Calculated properties

| compound | system | theory | remark | result |
|---|---|---|---|---|
| adsorbate-free Mo(110) | C atom (bonded to 3 H and C) of intact adsorbed butanal, coverage = 0.89/nm2 | r2SCAN ΔSCF on r2SCAN+rVV10 geometries | not checked against measurements; the hole is probably overscreened in this small cell | core-level C 1s binding-energy shift (relative to C bonded to 3 H and C in gaseous butanal, after adding the adsorbate-free surface's work function) -1.06 eV; final-state (screening) part of the C 1s shift (relative to C bonded to 3 H and C in gaseous butanal, after adding the adsorbate-free surface's work function) -1.72 eV |
| Ru(0001), with a full layer of H in fcc hollows | C atom (in C4H10AlO; bonded to 3 H and C; one of 2 alike) of reacted AlMe2(OiPr) (split into C4H10AlO (on Ru) and CH4 (with H from the slab, with no bond to the surface)), coverage 0.99 per nm² | RPBE ΔSCF on r2SCAN+rVV10 geometries | not checked against measurements; other products may be lower; the hole is probably overscreened in this small cell | core-level C 1s binding-energy shift (relative to C bonded to 3 H and C in gaseous AlMe2(OiPr), after adding the adsorbate-free surface's work function) -0.68 eV |